First-principles data

When the (11-20) surface of TaSiC2 in #160 (film thickness 8.0 Å) is calculated with PBE, the work function is 3.88 eV.

When MgCdO2 in #123 is calculated with MACE-MPA-0 (machine-learned potential), the MgO–CdO mixing energy (Fm-3m endmembers as reference) is 135.3 meV per atom.

When a neutral Li interstitial in Sn4SiGe3 in P3m1 (32-atom cell, from the pure elements) is calculated with RPBE (remark: doubtful: it includes the strain energy of another functional's geometry), the formation enthalpy is 0.12 eV.

We ran LDA on a two-dimensional structure of Hf2ZrSe6 in #12 (2L) and found that its CBM depth below vacuum is 5.39 eV.

We ran HSE06@PBE on the (110) surface of zincblende CdSe in #216 (film thickness 8.6 Å) and found that its theoretical band gap is 2.15 eV. When bulk CdSe (zincblende, F-43m) is measured, the band gap is 1.7 eV (300 K).

When boron on a lattice site in diamond cubic Si (substitution level 1/54) is calculated with PBE, the unit-cell edge length a is 5.441 Å, the average bond length at the dopant site (4 nearest neighbors) is 2.097 Å and the relative change in volume per atom is -1.669 %.

When the (110) surface of Pd2GeSi in P4/mmm (4.3 Å film) is calculated with PBE (remark: doubtful), the electronic density of states near the Fermi level (within about 0.2 eV) is 0.418 states/eV per atom.

When LaLuTaAsO8 in #8 is calculated with PBEsol, the average nearest-neighbor distance around La (CN = 8) is 2.519 Å and the average nearest-neighbor distance around Lu (CN = 8) is 2.448 Å.

When germanium substituting for aluminum in Bi2FeAlO6 in #146 (substitution level 1/4) is calculated with PBEsol (remark: doubtful), the ΔE_sub is 3.42 eV.

When rutile HfO2 in #136 is calculated with r2SCAN, the ΔHf is -3.76 eV per atom. Measurements on HfO2 (phase not stated) find a formation enthalpy of -271 kcal/mol (298 K).

When TaNbC2 in #6 is calculated with MACE-MPA-0 (machine-learned potential), the isotropic shear modulus μ (Hill approximation) is 80.59 GPa, the Young's modulus (Voigt–Reuss–Hill average) is 220.0 GPa, the max. Γ phonon freq. (computed cell) is 762.0 cm^-1, the Poisson's ratio from the Hill-averaged bulk and shear moduli is 0.365, the vL (polycrystal) is 6.135 km s⁻¹ and the vt (polycrystal) is 2.829 km s⁻¹.

When a neutral Si vacancy in VNiSi in F-43m (24-atom cell) is calculated with PBEsol, the cell spin magnetic moment is 2.371 μB and the largest on-site spin moment is 0.703 μB.

When the (10-10) surface of ZrVC2 in #166 (film thickness 4.5 Å) is calculated with PBEsol, the electronic density of states near the Fermi level (within about 0.2 eV) is 0.805 states/eV per atom.

We ran HSE06@PBE on MgZnO2 in P3m1 (under +1.5% of biaxial strain in the (0001) plane) and found that its theoretical maximum gap around the Fermi energy is 3.695 eV and its theoretical energy separation between the highest filled and lowest empty states is 3.695 eV. In experiments on Mg0.5Zn0.5O (alloy), the band gap is 4.5 eV (film).

We ran SevenNet-l3i5 (machine-learned potential) on Pt3Se2Te4 in #8 and found that its incompressibility is 21 GPa.

We ran PBE on the (010) surface of HfTiO4 in P21/m (3.6 Å film) and found that its average nearest-neighbor distance is 1.874 Å, its distance between the top and bottom atomic planes of the slab is 2.623 Å and its minimum atomic pair distance r_min is 1.810 Å.